DFT results

vdW-DF predicts that Bi_Se⁰ (6-fold site) in BiSb3Se2Te4 (Cm, #8) (30-atom simulation cell) (remark: doubtful) has a net spin magnetization integrated over the cell of 0.002 μB and a largest atomic spin magnetic moment of 0.000 μB.